The reaction Cl* + H* → HCl(g) (recombinative desorption) with one atom from each of two neighbouring top atoms that aren't dimerised (GeH-Cl and GeH-H) on otherwise H-covered Si(001)-2×1, with its top three layers of Ge (2.36 nm² cell) was studied in r2SCAN+rVV10, where its d(Cl–H) at the TS (bond formed) equals 1.48 Å, its R(Ge-H) in the transition-state geometry, bond broken equals 1.91 Å, its R(Ge-Cl) in the transition-state geometry, bond broken equals 2.83 Å and its lower limit of the transition-state imaginary frequency equals 517 cm-1. Within r2SCAN+rVV10, the reaction Cl* + H* → HCl(g) (recombinative desorption) at the two atoms of one dimer (Si-Cl and Si-H) on otherwise H-saturated Si(001)-2×1 with in-plane strain ε∥ = −3.0% (2.22 nm² slab cell) (remark: the saddle may be that of another motion) is found to have a d(Cl–H) at the TS (bond formed) of 1.28 Å, a R(Si-H) in the transition-state geometry, bond broken of 3.91 Å, a R(Si-Cl) in the transition-state geometry, bond broken of 2.92 Å and a lower limit of the transition-state imaginary frequency of 134 cm-1.